Lu2InSi2 (Immm), on the lattice of Lu2AlSi2 / r2SCAN+SOC / average DOS within approximately ±0.2 eV of the Fermi level: 0.336 states/eV per atom